NdBN₂ in R3̄c, rhombohedral; r2SCAN; electron DOS effective mass: 1.1 m_e; effective density of states in the conduction band at 300 K: 3.1e+19 per cm³; energy offset of the second conduction band from the first: 0.00 eV; hole mass: 1.3 m_e; density of states effective mass of holes: 3.6 m_e; effective density of states in the valence band at 300 K: 1.7e+20 per cm³
Cd₂UTcO₈ in Cmmm, orthorhombic; r2SCAN; electron DOS effective mass: 7.1 m_e; effective density of states in the conduction band at 300 K: 4.7e+20 per cm³; splitting between the lowest CB and the next like-spin CB: 0.01 eV; hole mass: 2.0 m_e; density of states effective mass of holes: 2.1 m_e; effective density of states in the valence band at 300 K: 7.5e+19 per cm³
RbAgCaCl4 in P21/m; r2SCAN+rVV10; electron DOS effective mass: 0.48 m_e; effective density of states in the conduction band at 300 K: 8.4e+18 per cm³; energy offset of the second conduction band from the first: 1.43 eV; hole mass: 3.1 m_e; density of states effective mass of holes: 6.9 m_e; effective density of states in the valence band at 300 K: 4.6e+20 per cm³
Cs₂RbAsO₄ in Imm2, orthorhombic; r2SCAN; electron DOS effective mass: 0.46 m_e; effective density of states in the conduction band at 300 K: 7.9e+18 per cm³; energy offset of the second conduction band from the first: 1.56 eV; hole mass: 9.3 m_e; density of states effective mass of holes: 13 m_e; effective density of states in the valence band at 300 K: 1.2e+21 per cm³
Tl₃Bi(PO₄)₂ in P3̄m1, trigonal; r2SCAN; electron DOS effective mass: 3.6 m_e; effective density of states in the conduction band at 300 K: 1.7e+20 per cm³; energy offset of the second conduction band from the first: 0.00 eV; hole mass: 2.0 m_e; density of states effective mass of holes: 5.4 m_e; effective density of states in the valence band at 300 K: 3.2e+20 per cm³
KBaPaO4 in I4mm; r2SCAN; electron DOS effective mass: 32 m_e; effective density of states in the conduction band at 300 K: 4.6e+21 per cm³; energy offset of the second conduction band from the first: 0.25 eV; hole mass: 6.1 m_e; density of states effective mass of holes: 7.6 m_e; effective density of states in the valence band at 300 K: 5.2e+20 per cm³
KGe₂Se₄ in Cm, monoclinic; r2SCAN+rVV10; electron DOS effective mass: 0.90 m_e; effective density of states in the conduction band at 300 K: 2.1e+19 per cm³; energy offset of the second conduction band from the first: 0.53 eV; hole mass: 3.0 m_e; density of states effective mass of holes: 7.0 m_e; effective density of states in the valence band at 300 K: 4.7e+20 per cm³
KGaF4 in Cmcm; r2SCAN; electron DOS effective mass: 0.59 m_e; effective density of states in the conduction band at 300 K: 1.1e+19 per cm³; energy offset of the second conduction band from the first: 2.46 eV; hole mass: 7.2 m_e; density of states effective mass of holes: 16 m_e; effective density of states in the valence band at 300 K: 1.5e+21 per cm³
Ca₂MnTiO₆ in P2₁/c, monoclinic; r2SCAN+U; electron DOS effective mass: 1.4 m_e; effective density of states in the conduction band at 300 K: 4.3e+19 per cm³; splitting between the lowest CB and the next like-spin CB: 0.17 eV; hole mass: 5.2 m_e; density of states effective mass of holes: 12 m_e; effective density of states in the valence band at 300 K: 9.9e+20 per cm³
K2LiVBr6 in C2/m; r2SCAN+U+rVV10; electron DOS effective mass: 5.7 m_e; effective density of states in the conduction band at 300 K: 3.4e+20 per cm³; splitting between the lowest CB and the next like-spin CB: 1.18 eV; hole mass: 6.7 m_e; density of states effective mass of holes: 8.9 m_e; effective density of states in the valence band at 300 K: 6.7e+20 per cm³
Ba₂InSbO in P2₁/m, monoclinic; r2SCAN+rVV10; electron DOS effective mass: 0.27 m_e; effective density of states in the conduction band at 300 K: 3.5e+18 per cm³; energy offset of the second conduction band from the first: 0.39 eV; hole mass: 0.54 m_e; density of states effective mass of holes: 1.2 m_e; effective density of states in the valence band at 300 K: 3.4e+19 per cm³
Li₄CeY₃Se₈ in R3̄m, rhombohedral; r2SCAN; electron DOS effective mass: 0.97 m_e; effective density of states in the conduction band at 300 K: 2.4e+19 per cm³; splitting between the lowest CB and the next like-spin CB: 0.00 eV; density of states effective mass of holes: 21 m_e; effective density of states in the valence band at 300 K: 2.3e+21 per cm³; energy separation to the next valence band of the same spin: 1.36 eV
C₃H₁₂N₁₂O₂ in P1̄, triclinic; r2SCAN+rVV10; electron DOS effective mass: 9.0 m_e; effective density of states in the conduction band at 300 K: 6.7e+20 per cm³; energy offset of the second conduction band from the first: 0.03 eV; hole mass: 11 m_e; density of states effective mass of holes: 11 m_e; effective density of states in the valence band at 300 K: 9.5e+20 per cm³
CaSn₂S₄ in Pnma, orthorhombic; r2SCAN+rVV10; electron DOS effective mass: 1.8 m_e; effective density of states in the conduction band at 300 K: 6.3e+19 per cm³; energy offset of the second conduction band from the first: 0.00 eV; hole mass: 1.6 m_e; density of states effective mass of holes: 4.3 m_e; effective density of states in the valence band at 300 K: 2.3e+20 per cm³
Cs₄AgAuAs₂ in C2/m, monoclinic; r2SCAN+rVV10; electron DOS effective mass: 0.64 m_e; effective density of states in the conduction band at 300 K: 1.3e+19 per cm³; energy offset of the second conduction band from the first: 0.45 eV; hole mass: 1.5 m_e; density of states effective mass of holes: 1.5 m_e; effective density of states in the valence band at 300 K: 4.6e+19 per cm³
K₂BaNpF₈ in I4̄m2, tetragonal; r2SCAN; electron DOS effective mass: 37 m_e; effective density of states in the conduction band at 300 K: 5.6e+21 per cm³; splitting between the lowest CB and the next like-spin CB: 0.00 eV; ΔE from CBM to opposite-spin CBM: 0.99 eV; density of states effective mass of holes: 42 m_e; effective density of states in the valence band at 300 K: 6.7e+21 per cm³
calcium monophosphide (CaP) in P6̄m2, hexagonal; r2SCAN; electron DOS effective mass: 0.63 m_e; effective density of states in the conduction band at 300 K: 1.3e+19 per cm³; energy offset of the second conduction band from the first: 2.17 eV; hole mass: 0.59 m_e; density of states effective mass of holes: 0.92 m_e; effective density of states in the valence band at 300 K: 2.2e+19 per cm³
K₆NbTlAs₄ in Pnma, orthorhombic; r2SCAN+rVV10; electron DOS effective mass: 2.3 m_e; effective density of states in the conduction band at 300 K: 8.7e+19 per cm³; energy offset of the second conduction band from the first: 0.00 eV; hole mass: 4.4 m_e; density of states effective mass of holes: 8.9 m_e; effective density of states in the valence band at 300 K: 6.7e+20 per cm³
ThOI in R3̄m, rhombohedral; r2SCAN+rVV10; electron DOS effective mass: 1.0 m_e; effective density of states in the conduction band at 300 K: 2.6e+19 per cm³; energy offset of the second conduction band from the first: 0.66 eV; hole mass: 2.1 m_e; density of states effective mass of holes: 10 m_e; effective density of states in the valence band at 300 K: 7.9e+20 per cm³
Li₃ReH₈ in Cm, monoclinic; r2SCAN; electron DOS effective mass: 2.4 m_e; effective density of states in the conduction band at 300 K: 9.2e+19 per cm³; energy offset of the second conduction band from the first: 1.19 eV; hole mass: 3.7 m_e; density of states effective mass of holes: 5.0 m_e; effective density of states in the valence band at 300 K: 2.8e+20 per cm³
Fr₄USe₄ in I4̄2m, tetragonal; r2SCAN+rVV10; electron DOS effective mass: 15 m_e; effective density of states in the conduction band at 300 K: 1.4e+21 per cm³; splitting between the lowest CB and the next like-spin CB: 0.12 eV; ΔE from CBM to opposite-spin CBM: 0.90 eV; hole mass: 28 m_e; density of states effective mass of holes: 15 m_e
Cs₂KZn₂F₇ in I4/mmm, tetragonal; r2SCAN; electron DOS effective mass: 0.48 m_e; effective density of states in the conduction band at 300 K: 8.3e+18 per cm³; energy offset of the second conduction band from the first: 1.34 eV; hole mass: 3.2 m_e; density of states effective mass of holes: 15 m_e; effective density of states in the valence band at 300 K: 1.5e+21 per cm³
Na2PbUTe4 in P2/m; r2SCAN+rVV10; electron DOS effective mass: 6.0 m_e; effective density of states in the conduction band at 300 K: 3.7e+20 per cm³; splitting between the lowest CB and the next like-spin CB: 0.20 eV; hole mass: 1.3 m_e; density of states effective mass of holes: 3.4 m_e; effective density of states in the valence band at 300 K: 1.6e+20 per cm³
lacroixite (NaAl(PO₄)F); r2SCAN; electron DOS effective mass: 0.48 m_e; effective density of states in the conduction band at 300 K: 8.4e+18 per cm³; energy offset of the second conduction band from the first: 2.81 eV; hole mass: 3.7 m_e; density of states effective mass of holes: 3.8 m_e; effective density of states in the valence band at 300 K: 1.9e+20 per cm³
Cs₂MnSnS₄ in Fddd, orthorhombic; r2SCAN+rVV10; electron DOS effective mass: 0.47 m_e; effective density of states in the conduction band at 300 K: 8.1e+18 per cm³; splitting between the lowest CB and the next like-spin CB: 0.37 eV; hole mass: 7.6 m_e; density of states effective mass of holes: 7.3 m_e; effective density of states in the valence band at 300 K: 4.9e+20 per cm³
C32H32N6O2 in P-1; r2SCAN+rVV10; electron DOS effective mass: 10 m_e; effective density of states in the conduction band at 300 K: 8.5e+20 per cm³; energy offset of the second conduction band from the first: 0.00 eV; density of states effective mass of holes: 14 m_e; effective density of states in the valence band at 300 K: 1.4e+21 per cm³; VB1–VB2 splitting: 0.57 eV
Rb3NaCu2Cl8 in C2/m; r2SCAN+rVV10; electron DOS effective mass: 6.3 m_e; effective density of states in the conduction band at 300 K: 4e+20 per cm³; splitting between the lowest CB and the next like-spin CB: 0.01 eV; hole mass: 2.4 m_e; density of states effective mass of holes: 5.5 m_e; effective density of states in the valence band at 300 K: 3.3e+20 per cm³
FeTiRuO6 in P-31c; r2SCAN+U; electron DOS effective mass: 3.8 m_e; effective density of states in the conduction band at 300 K: 1.8e+20 per cm³; splitting between the lowest CB and the next like-spin CB: 0.14 eV; ΔE from CBM to opposite-spin CBM: 0.85 eV; hole mass: 2.7 m_e; density of states effective mass of holes: 6.4 m_e
RuAsTe in P21/c; r2SCAN; electron DOS effective mass: 1.8 m_e; effective density of states in the conduction band at 300 K: 6.2e+19 per cm³; energy offset of the second conduction band from the first: 0.54 eV; hole mass: 0.69 m_e; density of states effective mass of holes: 0.75 m_e; effective density of states in the valence band at 300 K: 1.6e+19 per cm³
C30H28N4 in P-1; r2SCAN+rVV10; electron DOS effective mass: 3.7 m_e; effective density of states in the conduction band at 300 K: 1.8e+20 per cm³; energy offset of the second conduction band from the first: 0.01 eV; hole mass: 5.5 m_e; density of states effective mass of holes: 6.1 m_e; effective density of states in the valence band at 300 K: 3.8e+20 per cm³
FrCmO₂ in P6₃/mmc, hexagonal; r2SCAN; electron DOS effective mass: 1.1 m_e; effective density of states in the conduction band at 300 K: 2.7e+19 per cm³; splitting between the lowest CB and the next like-spin CB: 0.00 eV; hole mass: 9.0 m_e; density of states effective mass of holes: 12 m_e; effective density of states in the valence band at 300 K: 1.1e+21 per cm³
(HCl)₂(SeCl₄) in C2/c, monoclinic; r2SCAN+rVV10; electron DOS effective mass: 6.7 m_e; effective density of states in the conduction band at 300 K: 4.4e+20 per cm³; energy offset of the second conduction band from the first: 0.00 eV; hole mass: 3.7 m_e; density of states effective mass of holes: 4.9 m_e; effective density of states in the valence band at 300 K: 2.7e+20 per cm³